Calculated properties

- Ca3LaAu2 (Pmc21): r2SCAN 11 component of the elastic stiffness tensor in Voigt notation 59.2 GPa, 12 component of the elastic stiffness tensor in Voigt notation 28.5 GPa, 13 component of the elastic stiffness tensor in Voigt notation 37.5 GPa, 22 component of the elastic stiffness tensor in Voigt notation 34.1 GPa, 23 component of the elastic stiffness tensor in Voigt notation 26.6 GPa, 33 component of the elastic stiffness tensor in Voigt notation 48.3 GPa
- SbSBr (antimony sulfobromide) (Pnma): r2SCAN+rVV10 11 component of the elastic stiffness tensor in Voigt notation 32.8 GPa, 12 component of the elastic stiffness tensor in Voigt notation 13.4 GPa, 13 component of the elastic stiffness tensor in Voigt notation 15.4 GPa, 22 component of the elastic stiffness tensor in Voigt notation 68.7 GPa, 23 component of the elastic stiffness tensor in Voigt notation 16.1 GPa, 33 component of the elastic stiffness tensor in Voigt notation 32.5 GPa
- Al2GaZr2 (Fdd2): r2SCAN 11 component of the elastic stiffness tensor in Voigt notation 243 GPa, 12 component of the elastic stiffness tensor in Voigt notation 51.9 GPa, 13 component of the elastic stiffness tensor in Voigt notation 51.8 GPa, 22 component of the elastic stiffness tensor in Voigt notation 229 GPa, 23 component of the elastic stiffness tensor in Voigt notation 79.0 GPa, 33 component of the elastic stiffness tensor in Voigt notation 209 GPa
- Al2CrFe (Fm-3m): r2SCAN 11 component of the elastic stiffness tensor in Voigt notation 201 GPa, 12 component of the elastic stiffness tensor in Voigt notation 90.3 GPa, 44 component of the elastic stiffness tensor in Voigt notation 139 GPa
- F3O5V3 (Cc): r2SCAN+U 46 component of the elastic stiffness tensor in Voigt notation -5.9 GPa
- BaO6PtTa (P312): r2SCAN 11 component of the elastic stiffness tensor in Voigt notation 179 GPa, 12 component of the elastic stiffness tensor in Voigt notation 101 GPa, 13 component of the elastic stiffness tensor in Voigt notation 61.4 GPa, 33 component of the elastic stiffness tensor in Voigt notation 101 GPa, 44 component of the elastic stiffness tensor in Voigt notation 29.0 GPa, 15 component of the elastic stiffness tensor in Voigt notation -18.6 GPa
- Au4Sc (I4/m): r2SCAN 11 component of the elastic stiffness tensor in Voigt notation 181 GPa, 12 component of the elastic stiffness tensor in Voigt notation 121 GPa, 13 component of the elastic stiffness tensor in Voigt notation 127 GPa, 33 component of the elastic stiffness tensor in Voigt notation 184 GPa, 44 component of the elastic stiffness tensor in Voigt notation 65.4 GPa, 66 component of the elastic stiffness tensor in Voigt notation 46.5 GPa
- ZnGaCr4S8 (F-43m): r2SCAN 11 component of the elastic stiffness tensor in Voigt notation 131 GPa, 12 component of the elastic stiffness tensor in Voigt notation 63.7 GPa, 44 component of the elastic stiffness tensor in Voigt notation 51.6 GPa
- CrNi4 (I4/m): r2SCAN 11 component of the elastic stiffness tensor in Voigt notation 313 GPa, 12 component of the elastic stiffness tensor in Voigt notation 130 GPa, 13 component of the elastic stiffness tensor in Voigt notation 160 GPa, 33 component of the elastic stiffness tensor in Voigt notation 277 GPa, 44 component of the elastic stiffness tensor in Voigt notation 146 GPa, 66 component of the elastic stiffness tensor in Voigt notation 108 GPa
- polar Dion–Jacobson phase CsNb2NdO7: r2SCAN 44 component of the elastic stiffness tensor in Voigt notation 82.6 GPa, 55 component of the elastic stiffness tensor in Voigt notation 27.2 GPa, 66 component of the elastic stiffness tensor in Voigt notation 25.6 GPa
- Cr3Nb2O16Ti3 (P1): r2SCAN+U 45 component of the elastic stiffness tensor in Voigt notation 1.4 GPa, 46 component of the elastic stiffness tensor in Voigt notation 1.6 GPa, 56 component of the elastic stiffness tensor in Voigt notation 1.0 GPa
- B4MgMn (Cmmm): r2SCAN 44 component of the elastic stiffness tensor in Voigt notation 130 GPa, 55 component of the elastic stiffness tensor in Voigt notation 157 GPa, 66 component of the elastic stiffness tensor in Voigt notation 164 GPa